Calculated properties

At the r2SCAN with semicore states level, an O atom (bonded to 3 In and 2 Zn at 2.09 to 2.38 Å) in amorphous InGaZnO_x (In/Ga/Zn molar ratio 2/1/3) (defect-free, quenched sample 6) (remark: such values missed their lab check; a learned potential made the glass) shows an electric quadrupole coupling constant C_Q of the O-17 nucleus of -2.39 MHz.
At the HISS level, V_O–S complex near the a-Al2O3/a-InGa3Zn2O8 interface (0.7 Å into the amorphous Al2O3 from interface 1) (remark: one site in one model; a metastable level in HSE06; the passivant doesn't stay bonded at the defect; includes a wider rearrangement of the stack; an unsure charge correction; its depth differs with its charge; the same calculation in HSE06 missed its lab check) shows a defect level (+6/+5) above EV of a-InGa3Zn2O8 of 3.46 eV and a defect level (+5/+4) above EV of a-InGa3Zn2O8 of 1.80 eV.
At the DLPNO-CCSD(T)/CBS//B3LYP-D4 plus ωB97M-V/SMD solvation level, the reaction in water with H2O and Ti(OH)3(OTiF2(OH)) as reactants and TiF2(OH)2 and Ti(OH)4 as products (undissociated molecules at 1 mol/L in pure water, no explicit solvent) (remark: checked against only a few measurements) shows a ΔG of reaction (25 °C) of 20.6 kJ/mol.
According to DD-PBE0 on HSE06 geometries, a defect pair of a Cl atom occupying a C lattice site and a P atom occupying a Si lattice site in 4H-silicon carbide (4H polytype, charge -1, spin 1/2, on the hexagonal site of C and the quasi-cubic site of Si, about C1 symmetry) has a total spin population on the C atoms of 0.29 electrons, a total spin population on the Cl atoms of 0.02 electrons, a total spin population on the P atoms of 0.00 electrons and a total spin population on the Si atoms of 0.68 electrons.
At the rev-vdW-DF2 level, the reaction Si3H8* → SiH3SiH2* + SiH3* on Si-terminated CoSi2(111) precovered with 6.3 CH2CHCH2 per nm² (1.12 nm² cell) (remark: this method missed its lab check on clean surfaces' barriers; the surface itself rearranges; the search may have missed a lower arrangement of the layer; no saddle, and the path may rise further) shows a barrier along the proposed path, relative to the adsorbed reactant of 2.87 eV and a top of the proposed energy profile, with the gas-phase reactant as the zero of energy of 2.42 eV.
At the PBEsol level, Sc-doped antipolar orthorhombic Pbca Hf0.25Zr0.75O2 with 12.5% Sc on the cation sites and 3.12% charge-compensating O vacancies on the O sites (stress-free, one quasi-random Zr21Hf7Sc4O62 cell) (remark: not checked against measurements) shows a min(apc, bpc, cpc) of 5.025 angstrom, an intermediate edge length of the pseudocubic cell of 5.091 angstrom and a maximum pseudocubic lattice parameter of 5.200 angstrom.
According to LAK on r2SCAN geometries, a Ga atom (bonded to 5 O; 2.63 Å from the defect) at an O vacancy holding one H (charge +1; as H on metal; the missing O was bonded to 2 In and 2 Ga; nearest metals Ga at 1.6 Å, In at 2.2 Å, In at 2.3 Å, Ga at 2.6 Å and Ga at 3.6 Å) in non-crystalline In-Ga oxide of metal composition In:Ga = 1:1 (remark: such values missed their lab check; a learned potential made the glass) has a ⁷¹Ga quadrupole coupling constant (C_Q) of 23.2 MHz.
According to binary-encounter-Bethe (BEB) theory on G0W0 levels//ωB97X-D3(BJ), gaseous MnO3Cl (name: chlorotrioxomanganese) (remark: not checked against measurements) has a total cross section for ionization by electron impact at 15 eV of 0.718 Å², a total cross section for ionization by electron impact at 20 eV of 2.83 Å², a total cross section for ionization by electron impact at 30 eV of 6.05 Å², a total cross section for ionization by electron impact at 50 eV of 9.23 Å², a total cross section for ionization by electron impact at 70 eV of 10.3 Å² and a total cross section for ionization by electron impact at 100 eV of 10.5 Å².